Crystal  Space group  System  Theory  Remark  Result
rhombohedral YOF  -  beryllium incorporated on the yttrium sublattice  r2SCAN with HSE06 band edges  such peaks were too low in GaN; this method missed its lab check on levels  emission peak if radiative (electron capture at charge 0) 3.72 eV
luzonite-type Ga3AlAs4  -  tungsten interstitial defect, an ordered alloy  r2SCAN with HSE06 band edges  a lower state may be missing; such peaks were too low in GaN  emission peak if radiative (hole capture at charge 0) 0.74 eV
Bi3SbTe6  R-3m, No. 166  tin incorporated on the tellurium sublattice, an ordered alloy, on the 6c site with 3 Bi neighbours at a mean 3.07 Å  r2SCAN+rVV10 with HSE06 band edges  such peaks were too low in GaN; this method missed its lab check on levels  emission peak if radiative (electron capture at charge +4) 0.28 eV
HfSiO4  I41/amd  K on Si's site  r2SCAN with HSE06 band edges + a polaron self-interaction correction  a charge may not be stable; such peaks were too low in GaN  emission peak if radiative (electron capture at charge -2) 2.23 eV
InAl3P4  P-43m, No. 215  iron interstitial defect, an ordered alloy  r2SCAN with HSE06 band edges  a lower state may be missing; such peaks were too low in GaN  emission peak if radiative (electron capture at charge +2) 1.50 eV
Al2SbAs  P-4m2, No. 115  oxygen interstitial defect, an ordered alloy  r2SCAN+rVV10 with HSE06 band edges  a lower state may be missing; such peaks were too low in GaN  emission peak if radiative (hole capture at charge -2) 0.65 eV
MgZn7Se8  F-43m, No. 216  tantalum incorporated on the magnesium sublattice, an ordered alloy  r2SCAN with HSE06 band edges  such peaks were too low in GaN  emission peak if radiative (electron capture at charge +2) 1.24 eV
argutite (GeO2)  -  manganese incorporated on the germanium sublattice  r2SCAN with HSE06 band edges  such peaks were too low in GaN; this method missed its lab check on levels  emission peak if radiative (hole capture at charge -1) 2.24 eV
HfZrO4  Cmmm, No. 65  platinum incorporated on the hafnium sublattice  r2SCAN with HSE06 band edges  a charge may not be stable; such peaks were too low in GaN  emission peak if radiative (hole capture at charge -1) 1.86 eV
MgZnSe2  P-4m2  Sb on Se's site, an ordered alloy  r2SCAN+rVV10 with HSE06 band edges  such peaks were too low in GaN; this method missed its lab check on levels  emission peak if radiative (hole capture at charge -1) 1.19 eV